Calculated properties

With r²SCAN+U+rVV10, we obtain for ordered K0.5Na0.5FeCl3 (C2/c, no. 15) a Bader partial charge averaged over K sites of 0.87 e, a Bader partial charge averaged over Na sites of 0.88 e, a Bader partial charge averaged over Fe sites of 1.33 e and a Bader partial charge averaged over Cl sites of -0.74 e.

With r²SCAN, we obtain for Hf2ZrIr2In3 (Amm2, no. 38) a Bader partial charge averaged over Hf sites of 1.63 e, a Bader partial charge averaged over Zr sites of 1.59 e, a Bader partial charge averaged over Ir sites of -1.96 e and a Bader partial charge averaged over In sites of -0.32 e.

With r²SCAN+U, we obtain for cobalt(III) phosphate (P2_1/c, no. 14) a Bader partial charge averaged over Co sites of 1.80 e, a Bader partial charge averaged over P sites of 3.89 e and a Bader partial charge averaged over O sites of -1.42 e.

Calculations on CsInO2 (I-42d, no. 122) with r²SCAN yield a Bader partial charge averaged over Cs sites of 0.83 e, a Bader partial charge averaged over In sites of 1.82 e and a Bader partial charge averaged over O sites of -1.33 e.

With r²SCAN+rVV10, we obtain for Cs3Tm2BiTe6 (C2/m, no. 12) a Bader partial charge averaged over Cs sites of 0.75 e, a Bader partial charge averaged over Tm sites of 1.82 e, a Bader partial charge averaged over Bi sites of 0.91 e and a Bader partial charge averaged over Te sites of -1.13 e.

Calculations on Ca2N2I (C2/c, no. 15) with r²SCAN yield a Bader partial charge averaged over Ca sites of 1.45 e, a Bader partial charge averaged over N sites of -1.03 e and a Bader partial charge averaged over I sites of -0.83 e.

With r²SCAN+rVV10, we obtain for C13H12N2O4 (P2_1, no. 4) a Bader partial charge averaged over C sites of 0.50 e, a Bader partial charge averaged over H sites of 0.07 e, a Bader partial charge averaged over O sites of -1.18 e and a Bader partial charge averaged over N sites of -1.31 e.

With r²SCAN, we obtain for SrCaMg2In4 (R-3m) a Bader partial charge averaged over Sr sites of 1.37 e, a Bader partial charge averaged over Ca sites of 1.32 e, a Bader partial charge averaged over Mg sites of 1.41 e and a Bader partial charge averaged over In sites of -1.38 e.

With r²SCAN, we obtain for Sr3CaAu4 (Im-3m) a Bader partial charge averaged over Sr sites of 1.35 e, a Bader partial charge averaged over Ca sites of 1.40 e and a Bader partial charge averaged over Au sites of -1.36 e.

With r²SCAN, we obtain for Ag2Au4Ga3 (Cmce, no. 64) a Bader partial charge averaged over Ag sites of 0.21 e, a Bader partial charge averaged over Au sites of -0.59 e and a Bader partial charge averaged over Ga sites of 0.65 e.

Calculations on FePd3Pt12 (P4/mmm, no. 123) with r²SCAN yield a Bader partial charge averaged over Fe sites of 1.06 e, a Bader partial charge averaged over Pd sites of 0.18 e and a Bader partial charge averaged over Pt sites of -0.13 e.

Calculations on VMoTe4 (P-6m2) with r²SCAN+rVV10 yield a Bader partial charge averaged over V sites of 1.12 e, a Bader partial charge averaged over Mo sites of 0.68 e and a Bader partial charge averaged over Te sites of -0.45 e.